Simulation summary

According to a calculation of effective masses (r2SCAN on HSE06's structure, without spin-orbit coupling), monoclinic sodium zinc platinum oxide Na₂ZnPtO₄ (P2/c, monoclinic) has an energy of the lowest opposite-spin conduction state above the conduction band minimum of 0.00 eV, a vertical energy gap from the conduction band edge to the next band up of 0.37 eV, a minimum splitting between the top two valence bands near the VBM of 0.20 eV, a minimum eigenvalue of the hole effective-mass tensor of 2.76 m0, a highest hole effective mass in any crystal direction of 5.02 m0 and an abs(Ev↑ − Ev↓) of 0.00 eV.
At the a calculation of effective masses (r2SCAN on HSE06's structure, without spin-orbit coupling) level, tetragonal CuIn₂PS₂ (I4̄m2, tetragonal) shows an energy of the lowest opposite-spin conduction state above the conduction band minimum of 0.00 eV, a vertical energy gap from the conduction band edge to the next band up of 1.88 eV, a minimum splitting between the top two valence bands near the VBM of 0.00 eV, a minimum eigenvalue of the hole effective-mass tensor of 0.95 m0, a highest hole effective mass in any crystal direction of 1.33 m0 and an abs(Ev↑ − Ev↓) of 0.00 eV.
At the a calculation of effective masses (r2SCAN on HSE06's structure, without spin-orbit coupling) level, cubic ordered Cd₀.₁₂₅Zn₀.₈₇₅Se (F4̄3m, cubic) shows an energy of the lowest opposite-spin conduction state above the conduction band minimum of 0.00 eV, a vertical energy gap from the conduction band edge to the next band up of 1.30 eV, a minimum splitting between the top two valence bands near the VBM of 0.00 eV, a minimum eigenvalue of the hole effective-mass tensor of 0.72 m0, a highest hole effective mass in any crystal direction of 0.72 m0 and an abs(Ev↑ − Ev↓) of 0.00 eV.
At the a calculation of effective masses (r2SCAN on HSE06's structure, without spin-orbit coupling) level, trigonal lithium strontium orthosilicate (P3₁21, trigonal) shows an energy of the lowest opposite-spin conduction state above the conduction band minimum of 0.00 eV, a vertical energy gap from the conduction band edge to the next band up of 0.74 eV, a minimum splitting between the top two valence bands near the VBM of 0.00 eV, a minimum eigenvalue of the hole effective-mass tensor of 4.75 m0, a highest hole effective mass in any crystal direction of 7.96 m0 and an abs(Ev↑ − Ev↓) of 0.00 eV.
At the a calculation of effective masses (r2SCAN on HSE06's structure, without spin-orbit coupling) level, monoclinic Ag₂SiS₃ (P2₁/c, monoclinic) shows an energy of the lowest opposite-spin conduction state above the conduction band minimum of 0.00 eV, a vertical energy gap from the conduction band edge to the next band up of 1.20 eV, a minimum splitting between the top two valence bands near the VBM of 0.00 eV, a minimum eigenvalue of the hole effective-mass tensor of 1.38 m0, a highest hole effective mass in any crystal direction of 3.42 m0 and an abs(Ev↑ − Ev↓) of 0.00 eV.
According to a calculation of effective masses (r2SCAN on HSE06's structure, without spin-orbit coupling), monoclinic Na₃Mg₂SbS₆ (C2/m, monoclinic) has an energy of the lowest opposite-spin conduction state above the conduction band minimum of 0.00 eV, a vertical energy gap from the conduction band edge to the next band up of 2.95 eV, a minimum splitting between the top two valence bands near the VBM of 0.00 eV, a minimum eigenvalue of the hole effective-mass tensor of 0.86 m0, a highest hole effective mass in any crystal direction of 7.13 m0 and an abs(Ev↑ − Ev↓) of 0.00 eV.
At the a calculation of effective masses (r2SCAN on HSE06's structure, without spin-orbit coupling) level, orthorhombic Mg₂InPN₄ (Pmn2₁, orthorhombic) shows an energy of the lowest opposite-spin conduction state above the conduction band minimum of 0.00 eV, a vertical energy gap from the conduction band edge to the next band up of 1.52 eV, a minimum splitting between the top two valence bands near the VBM of 0.41 eV, a minimum eigenvalue of the hole effective-mass tensor of 0.84 m0, a highest hole effective mass in any crystal direction of 8.17 m0 and an abs(Ev↑ − Ev↓) of 0.00 eV.
At the a calculation of effective masses (r2SCAN on HSE06's structure, without spin-orbit coupling) level, monoclinic Zn₃SeS₂ (Cc, monoclinic) shows an energy of the lowest opposite-spin conduction state above the conduction band minimum of 0.00 eV, a vertical energy gap from the conduction band edge to the next band up of 1.19 eV, a minimum splitting between the top two valence bands near the VBM of 0.00 eV, a minimum eigenvalue of the hole effective-mass tensor of 0.51 m0, a highest hole effective mass in any crystal direction of 1.04 m0 and an abs(Ev↑ − Ev↓) of 0.00 eV.
At the r2SCAN meta-GGA level, Rb2AgBiF6 (Fm-3m) shows an energy of the lowest opposite-spin conduction state above the conduction band minimum of 0.00 eV, a vertical energy gap from the conduction band edge to the next band up of 1.78 eV, a minimum splitting between the top two valence bands near the VBM of 0.47 eV, a minimum eigenvalue of the hole effective-mass tensor of 0.93 m0, a highest hole effective mass in any crystal direction of 0.93 m0 and an abs(Ev↑ − Ev↓) of 0.00 eV.
According to a calculation of effective masses (r2SCAN on HSE06's structure, without spin-orbit coupling), orthorhombic tin(II) tetraborate (Pmn2₁, orthorhombic) has an energy of the lowest opposite-spin conduction state above the conduction band minimum of 0.00 eV, a vertical energy gap from the conduction band edge to the next band up of 1.08 eV, a minimum splitting between the top two valence bands near the VBM of 0.15 eV, a minimum eigenvalue of the hole effective-mass tensor of 1.57 m0, a highest hole effective mass in any crystal direction of 2.02 m0 and an abs(Ev↑ − Ev↓) of 0.00 eV.
According to a calculation of effective masses (r2SCAN on HSE06's structure, without spin-orbit coupling), orthorhombic Zn₂InPN₄ (Pmn2₁, orthorhombic) has an energy of the lowest opposite-spin conduction state above the conduction band minimum of 0.00 eV, a vertical energy gap from the conduction band edge to the next band up of 1.89 eV, a minimum splitting between the top two valence bands near the VBM of 0.34 eV, a minimum eigenvalue of the hole effective-mass tensor of 0.53 m0, a highest hole effective mass in any crystal direction of 3.77 m0 and an abs(Ev↑ − Ev↓) of 0.00 eV.
According to r2SCAN meta-GGA, HgGa2Te2 (R-3m) has an energy of the lowest opposite-spin conduction state above the conduction band minimum of 0.00 eV, a vertical energy gap from the conduction band edge to the next band up of 0.66 eV, a minimum splitting between the top two valence bands near the VBM of 1.08 eV, a minimum eigenvalue of the hole effective-mass tensor of 0.10 m0, a highest hole effective mass in any crystal direction of 1.04 m0 and an abs(Ev↑ − Ev↓) of 0.00 eV.
At the a calculation of effective masses (r2SCAN on HSE06's structure, without spin-orbit coupling) level, tetragonal ZnAl₂GeN₄ (I4̄2m, tetragonal) shows an energy of the lowest opposite-spin conduction state above the conduction band minimum of 0.00 eV, a vertical energy gap from the conduction band edge to the next band up of 0.74 eV, a minimum splitting between the top two valence bands near the VBM of 0.00 eV, a minimum eigenvalue of the hole effective-mass tensor of 1.09 m0, a highest hole effective mass in any crystal direction of 1.62 m0 and an abs(Ev↑ − Ev↓) of 0.00 eV.
According to r2SCAN meta-GGA, rhombohedral sodium thallium oxide NaTlO₂ (R3̄m, rhombohedral) has an energy of the lowest opposite-spin conduction state above the conduction band minimum of 0.00 eV, a vertical energy gap from the conduction band edge to the next band up of 4.84 eV, a minimum splitting between the top two valence bands near the VBM of 0.00 eV, a minimum eigenvalue of the hole effective-mass tensor of 2.11 m0, a highest hole effective mass in any crystal direction of 8.67 m0 and an abs(Ev↑ − Ev↓) of 0.00 eV.
At the a calculation of effective masses (r2SCAN on HSE06's structure, without spin-orbit coupling) level, low-temperature Cu₇PS₆ shows an energy of the lowest opposite-spin conduction state above the conduction band minimum of 0.00 eV, a vertical energy gap from the conduction band edge to the next band up of 0.50 eV, a minimum splitting between the top two valence bands near the VBM of 0.00 eV, a minimum eigenvalue of the hole effective-mass tensor of 5.58 m0, a highest hole effective mass in any crystal direction of 5.58 m0 and an abs(Ev↑ − Ev↓) of 0.00 eV.
According to a calculation of effective masses (r2SCAN on HSE06+D3's structure, without spin-orbit coupling), orthorhombic ordered CdSe₀.₂₅S₀.₇₅ (Pmn2₁, orthorhombic) has an energy of the lowest opposite-spin conduction state above the conduction band minimum of 0.00 eV, a vertical energy gap from the conduction band edge to the next band up of 1.55 eV, a minimum splitting between the top two valence bands near the VBM of 0.00 eV, a minimum eigenvalue of the hole effective-mass tensor of 1.00 m0, a highest hole effective mass in any crystal direction of 1.49 m0 and an abs(Ev↑ − Ev↓) of 0.00 eV.